Calculated properties

| compound | symmetry | theory | magnetization M [μB per atom] |
|---|---|---|---|
| CeTe₂ | P4/nmm | r2SCAN+rVV10 | 0.00 |